Simulation summary

Zr3Sn2C2 [P-3m1], compare: mixture | PBEsol against the same mixture | energy above the competing phase assemblage at the GGA-PBEsol level: 26 meV atom⁻¹
K3Bi4Te8 [P-3m1], compare: mixture | PBEsol against the same mixture | energy above the competing phase assemblage at the GGA-PBEsol level: 42 meV atom⁻¹
CaBeO2 [P3121], compare: mixture | PBEsol against the same mixture | energy above the competing phase assemblage at the GGA-PBEsol level: 28 meV atom⁻¹